DFT results

[r2SCAN+U] Cu3GeO4 [Pmn21]: average QTAIM charge of Cu = 0.85 e, average QTAIM charge of Ge = 2.43 e, average QTAIM charge of O = -1.24 e
[r2SCAN meta-GGA] La2Cu4InGa3 [P-4m2]: average QTAIM charge of La = 1.54 e, average QTAIM charge of Cu = -0.53 e, average QTAIM charge of In = -0.06 e, average QTAIM charge of Ga = -0.30 e
[r2SCAN meta-GGA] La8Ag2Au [C2/m]: average QTAIM charge of La = 0.72 e, average QTAIM charge of Ag = -1.80 e, average QTAIM charge of Au = -2.12 e
[r2SCAN meta-GGA] SrPdAl3 [Cmcm]: average QTAIM charge of Sr = 1.33 e, average QTAIM charge of Pd = -2.41 e, average QTAIM charge of Al = 0.36 e
[r2SCAN+U] Ag2PdCr2O6 [C2/m]: average QTAIM charge of Ag = 0.61 e, average QTAIM charge of Pd = 1.44 e, average QTAIM charge of Cr = 1.86 e, average QTAIM charge of O = -1.06 e
[r2SCAN meta-GGA] B2 PdAl [Pm-3m]: average QTAIM charge of Pd = -1.81 e, average QTAIM charge of Al = 1.81 e
[r2SCAN meta-GGA] Ta3RhPt2 [P4/mmm]: average QTAIM charge of Ta = 1.13 e, average QTAIM charge of Rh = -1.06 e, average QTAIM charge of Pt = -1.16 e
[r2SCAN+U+rVV10] Tl3VBr6 [P2_1/c]: average QTAIM charge of Tl = 0.70 e, average QTAIM charge of V = 1.64 e, average QTAIM charge of Br = -0.62 e
[r2SCAN meta-GGA] TiVMoMn [F-43m]: average QTAIM charge of Ti = 1.13 e, average QTAIM charge of V = 0.56 e, average QTAIM charge of Mo = -1.07 e, average QTAIM charge of Mn = -0.62 e
[r2SCAN+rVV10] TlYSnBr6 [P-31c]: average QTAIM charge of Tl = 0.73 e, average QTAIM charge of Y = 2.08 e, average QTAIM charge of Sn = 1.22 e, average QTAIM charge of Br = -0.67 e
[r2SCAN meta-GGA] CaTi2Al20 [Fd-3m]: average QTAIM charge of Ca = 1.27 e, average QTAIM charge of Ti = 0.73 e, average QTAIM charge of Al = -0.14 e
[r2SCAN+rVV10] RbAuSe [Pmma]: average QTAIM charge of Rb = 0.81 e, average QTAIM charge of Au = -0.15 e, average QTAIM charge of Se = -0.65 e
[r2SCAN+rVV10] CsScSnI6 [P312]: average QTAIM charge of Cs = 0.84 e, average QTAIM charge of Sc = 1.81 e, average QTAIM charge of Sn = 1.01 e, average QTAIM charge of I = -0.61 e
[r2SCAN+U] CrTi5(PO4)6 [P1]: average QTAIM charge of Cr = 2.01 e, average QTAIM charge of Ti = 2.15 e, average QTAIM charge of P = 3.91 e, average QTAIM charge of O = -1.51 e
[r2SCAN meta-GGA] Ni13ZnGe8 [P3_121]: average QTAIM charge of Ni = -0.11 e, average QTAIM charge of Zn = 0.35 e, average QTAIM charge of Ge = 0.14 e
[r2SCAN meta-GGA] ScHf2Co3 [P4/mmm]: average QTAIM charge of Sc = 1.47 e, average QTAIM charge of Hf = 1.37 e, average QTAIM charge of Co = -1.41 e
[r2SCAN meta-GGA] ZrCoRhIn [F-43m]: average QTAIM charge of Zr = 1.58 e, average QTAIM charge of Co = -0.44 e, average QTAIM charge of Rh = -1.33 e, average QTAIM charge of In = 0.18 e
[r2SCAN meta-GGA] Ni9AlB8 [Cmcm]: average QTAIM charge of Ni = 0.05 e, average QTAIM charge of Al = 1.79 e, average QTAIM charge of B = -0.28 e
[r2SCAN+rVV10] ZrSnSe3S [Pmn21]: average QTAIM charge of Zr = 2.11 e, average QTAIM charge of Sn = 1.39 e, average QTAIM charge of Se = -0.81 e, average QTAIM charge of S = -1.07 e
[r2SCAN meta-GGA] V2Ru2Ge [R-3m]: average QTAIM charge of V = 0.89 e, average QTAIM charge of Ru = -0.84 e, average QTAIM charge of Ge = -0.11 e
[r2SCAN meta-GGA] YRhB4 [I4/mmm]: average QTAIM charge of Y = 1.92 e, average QTAIM charge of Rh = -0.50 e, average QTAIM charge of B = -0.36 e
[r2SCAN meta-GGA] La4Ir2Au [Pnma]: average QTAIM charge of La = 1.35 e, average QTAIM charge of Ir = -1.97 e, average QTAIM charge of Au = -1.48 e
[r2SCAN meta-GGA] NdMnPO [P4/nmm]: average QTAIM charge of Nd = 2.09 e, average QTAIM charge of Mn = 0.80 e, average QTAIM charge of P = -1.51 e, average QTAIM charge of O = -1.38 e
[r2SCAN meta-GGA] Ba3AmTa2O9 [P-3m1]: average QTAIM charge of Ba = 1.58 e, average QTAIM charge of Am = 1.77 e, average QTAIM charge of Ta = 2.89 e, average QTAIM charge of O = -1.37 e